Calculated properties

crystal, space group, system, theory, result
GeS, Cmcm, -, "r²SCAN+D4, for its lowest face", surface energy 0.11 J/m²; ionisation energy of the face 5.10 eV
MgTi2N3, Pnma, (102) surface, r2SCAN meta-GGA, work function 2.8 eV
La2Ni, Pnma, "(001) surface, no spin", r2SCAN meta-GGA, work function 2.3 eV
Cd4BeTe5, No. 82, -, r2SCAN meta-GGA, calculated least direct gap 1.57 eV